HSE06 on r²SCAN geometries predicts that an O atom (bonded to 1 In and 2 Ga; 3.12 Å from the defect) at an O vacancy holding one H (charge -1; as H on metal; the missing O was bonded to 1 In, 1 Ga and 2 Zn; nearest metals Ga at 2.0 Å, In at 2.1 Å, Zn at 2.3 Å, Zn at 2.4 Å and In at 3.6 Å) in a-InGaZnO$_{4}$ (remark: such values missed their lab check; a learned potential made the glass; it may ionize in a larger cell; metals trap two of the electrons, and in HSE06 such forms are almost never as stable as charge +1) has a NQCC C_Q for ¹⁷O of 5.61 MHz.